1. rutile GeO2 (P42/mnm), Al on Ge's site, charge -1: HSE d(Al–O) for the 4 closest O atoms 1.89 Å, Al–O stretching force constant for the 4 nearest O neighbors 4.9 eV/Å², 5th to 6th shortest Al–O interatomic distance 1.92 Å, Al–O stretching force constant for the 5th to 6th nearest O atoms 2.8 eV/Å²